Computed values

1. NpMn₂Ge₂ (space group I4/mmm, no. 139): DFT (LDA) (remark: not the ground state) computed energy band gap 0.0 eV